alpha-CuAlCl4, holes by HSE06 with spin–orbit coupling (remark: The holes are so heavy that they may hop rather than move in bands, which the calculation assumes) → highest power factor over relaxation time (300 K) 3.5 ×10¹⁰ W/(m K² s), highest power factor over relaxation time (600 K) 5.3 ×10¹⁰ W/(m K² s), highest power factor over relaxation time (900 K) 5.4 ×10¹⁰ W/(m K² s)
LiBO2 (space group P21/c, no. 14) by DFT-HSE06 → electronic permittivity 2.46, refractive index 1.57, birefringence 0.129, reflectance below the gap 0.049, electronic polarisability 2.88 Å³ per formula unit
pyrite-type OsS2 (space group Pa-3), electrons by HSE06 with spin–orbit coupling → Seebeck coefficient at 900 K (doping 1e+18 per cm³) -310 μV/K, Seebeck coefficient at 900 K (doping 1e+19 per cm³) -263 μV/K, Seebeck coefficient at 900 K (doping 1e+20 per cm³) -108 μV/K
KDyS2 (space group R-3m, no. 166), holes by r2SCAN with spin–orbit coupling → Seebeck coefficient at 900 K (doping 1e+18 per cm³) 711 μV/K, Seebeck coefficient at 900 K (doping 1e+19 per cm³) 513 μV/K, Seebeck coefficient at 900 K (doping 1e+20 per cm³) 320 μV/K, Seebeck coefficient at 900 K (doping 1e+21 per cm³) 158 μV/K
CaMg2Au (space group Cmcm, no. 63) by DFT-r2SCAN → rms displacement at 298 K (Ca, a) 0.112 Å, rms displacement at 298 K (Ca, b) 0.101 Å, rms displacement at 298 K (Ca, c) 0.126 Å, rms displacement at 298 K (Mg, a) 0.112 Å, rms displacement at 298 K (Mg, b) 0.120 Å, rms displacement at 298 K (Mg, c) 0.105 Å
CaTaAsO6 (space group P-31c, no. 163) by DFT-HSE06 → electronic permittivity 3.57, refractive index 1.89, birefringence 0.269, reflectance below the gap 0.095, electronic polarisability 12.3 Å³ per formula unit
Pb2NbO2(SeO3)2Cl (space group P21, no. 4) by DFT-r2SCAN (remark: signs depend on the cell's orientation) → ions' part of the Pockels coefficient (r22) 7.06 pm/V, ions' part of the Pockels coefficient (r32) 2.23 pm/V, ions' part of the Pockels coefficient (r12) 1.61 pm/V, ions' part of the Pockels coefficient (r43) 0.83 pm/V, ions' part of the Pockels coefficient (r61) 0.74 pm/V, ions' part of the Pockels coefficient (r63) 0.75 pm/V
HfAuGa (space group P-6m2), holes by r2SCAN with spin–orbit coupling (remark: The undoped crystal's own electrons and holes change the coefficient by 10 μV/K or more up to 10²¹ per cm³ at 300 K, up to 10²¹ at 600 K and up to 10²¹ at 900 K, and the second set's often at heavier doping and lower temperature too. Those values, of which some even have their sign reversed, hang on the overlap, and on giving electrons and holes the same relaxation time. HSE06 gives these bands no gap) → Seebeck coefficient at 900 K (doping 1e+18 per cm³) -14 μV/K, Seebeck coefficient at 900 K (doping 1e+19 per cm³) -14 μV/K, Seebeck coefficient at 900 K (doping 1e+20 per cm³) -13 μV/K, Seebeck coefficient at 900 K (doping 1e+21 per cm³) 2 μV/K
Sn3F8 (space group P21/c, no. 14) by r2SCAN+rVV10 → energy above hull 0.0 meV/atom, cohesive energy 4.21 eV/atom, density 5.12 g/cm³, formation energy with spin-orbit coupling -2.607 eV/atom
ordered CrSe0.5S1.5 (space group P3m1, no. 156), calculated at 300 K by r2SCAN+rVV10 → frequency below which heat is carried (50%) 90 cm-1, frequency below which heat is carried (90%) 168 cm-1
CsRb2TlCl4 (space group P2/m, no. 10) by r2SCAN+rVV10 → vibrational free energy (50 K) 14 meV/atom, vibrational free energy (100 K) 4 meV/atom, vibrational free energy (200 K) -31 meV/atom, vibrational free energy (298 K) -78 meV/atom, vibrational free energy (600 K) -266 meV/atom, vibrational free energy (1000 K) -576 meV/atom
Cu2AuF8 (space group P-1) by r2SCAN+rVV10 (remark: may be too low, without LO-TO splitting) → highest phonon frequency 561 cm-1